Task: estimate the kinetic Monte Carlo on the mean of r²SCAN and BEEF-vdW result for the oxygen adlayer formed by exposing Zr(0001) to 30 langmuirs of O2 at 400 K (remark: a bulk oxide is more stable).
Answer: oxygen coverage 0.83 ML

Q: What does kinetic Monte Carlo on r²SCAN (VASP) give for oxygen on a monolayer of Mo on W(110), after 3 L of O2 at 300 K?
A: The oxygen coverage is 0.094 ML.